* FeNi6Sb (P4/mmm): PBEsol density of states within about 0.4 eV of the Fermi level 0.832 states/eV per atom, spin polarisation near the Fermi level -39.21 %, largest spin moment on one atom 2.921 μB
* trigonal Ti₃Co₃Ge₂Si (P3, No. 143): r2SCAN density of states within about 0.4 eV of the Fermi level 0.667 states/eV per atom
* orthorhombic TiTaSi₄ (Amm2, No. 38): PBEsol density of states within about 0.4 eV of the Fermi level 0.416 states/eV per atom
* cubic V₂MoRu (Fm-3m, No. 225): PBEsol density of states within about 0.4 eV of the Fermi level 0.629 states/eV per atom